Crystal, Symmetry, System, Theory, Magnetic moment [μB/atom]
MnSb2O6, P-31m, "(11-20) surface, 5.2 Å film", DFT (PBEsol), 0.11